Compound & System & Method & Remark & Result \\
\hline
bimolecular surface step from Al(N(CH$_{3}$)$_{2}$)3* + TiCl$_{4}$* to Al(N(CH$_{3}$)$_{2}$)3Cl* + TiCl$_{3}$* on Al$_{3}$Ti(110) terminated by Al atoms & - & RPBE//rev-vdW-DF2 & this method puts whole depositions too far uphill & reaction energy at infinite separation of the adsorbed species 0.60 eV \\
clean Ru(0001) & reaction benzaldehyde → C7H5O* + H* (by C-H scission), 1.01 nm² surface unit cell & optB88-vdW//r2SCAN+rVV10 & not checked against measurements & E(adsorbed products) − E(separated reactants) -3.03 eV \\
the reaction WOCl4* + AlH3* → AlH3Cl* + WOCl3* on W(110) & - & rev-vdW-DF2 & this method puts whole depositions too far uphill & reaction energy at infinite separation of the adsorbed species -1.19 eV \\
silicon-rich hydrogenated amorphous silicon nitride (SiN:H) with 13% H (modelled as Si52N56H16) & reaction Si-N + HF → Si-F + H-N of one molecule with one Si-N bond, at one 1.75 Å bond picked as typical, with the attacked Si bonded to 1 H and 3 N, and the leaving N to 3 Si at angles of 108° and 125° to the bond & PBE0-D3(BJ) on r2SCAN+rVV10 geometries & the same calculation in r2SCAN+rVV10 missed its lab check on reaction energies; the glass is a bond-switching model; the attacked bond doesn't fully break & reaction energy ΔE referenced to the isolated molecule and the bare glass, negative if favorable 0.36 eV \\
β-Si$_{3}$N$_{4}$(0001) surface with OH and NH densities of 6.0 and 6.0 nm⁻², respectively & reaction O-H* + Hf(NMe2)4 → O-Hf(NMe2)3* + HNMe2 (Hf(NMe2)4 = tetrakis(dimethylamido)hafnium) at a full inhibitor layer of bis(dimethylamino)dimethylsilane (bound by SiMe2(NMe2)2 + H* → SiC4H12N* + C2H7N; 2.0 per nm²), less one molecule per cell,, 1.50 nm² surface unit cell & rev-vdW-DF2//r2SCAN+rVV10 & not checked against measurements; the slab has a lower form & E(adsorbed products) − E(separated reactants) -1.46 eV \\
Al(CH$_{3}$CH(CH$_{2}$)CH$_{3}$)2(acac)* → Al(CH$_{3}$CH(CH$_{2}$)CH$_{3}$)2* + acac* on the Al/Co-terminated CoAl(110) surface & acac: acetylacetonate & optB88-vdW//rev-vdW-DF2 & this method puts whole depositions too far uphill & reaction energy at infinite separation of the adsorbed species 0.27 eV \\
reaction AlCpI2* → AlI2* + (Cp)* on Al-terminated γ-TiAl(110) & - & r2SCAN+rVV10//rev-vdW-DF2 & this method puts whole depositions too far uphill; the slab's lower magnetic state isn't used & reaction energy at infinite separation of the adsorbed species -0.28 eV \\
bare Rh(111) & reaction AlHMe2 → AlMe2* + H* (dissociative adsorption), 0.99 nm² cell & r2SCAN+rVV10 & not checked against measurements; other bonds change too; r2SCAN+rVV10's magnetism here may be an artefact & E(product) − E(separated reactants) -3.49 eV \\